When Si at the Al position in AgZn$_2$AlTe$_4$ (space group I$\bar{4}$2m) is calculated with the study of a defect in HSE06 (with r2SCAN+rVV10's lattice and size correction), the ionisation energy of the Si donor (E$_{CBM}$ − E$_D$) from HSE06 is 0.46 eV, the HSE06 defect acceptor level above the VBM is 1.62 eV and the HSE06 trap depth of the deepest defect level, relative to the nearest band edge is 0.46 eV.